Calculated properties

HSE06 on r2SCAN geometries predicts that an O atom (of a hydroxyl; neighbours In at 2.12 Å (which has 6 O), In at 2.25 Å (4 O), In at 2.43 Å (6 O); H at 0.969 Å; 0.97 Å from the defect) at interstitial H (charge -1; as a hydroxyl; nearest metals Ga at 2.7 Å, In at 2.7 Å, In at 2.8 Å, In at 2.9 Å and In at 3.1 Å) in amorphous In-Ga-Zn oxide (In:Ga:Zn = 2:2:1) (remark: such values missed their lab check; a learned potential made the glass; metals trap two of the electrons, and in HSE06 such forms are almost never as stable as charge +1) has a quadrupole coupling C_Q of ¹⁷O of -6.20 MHz and a field-gradient asymmetry η of 0.33.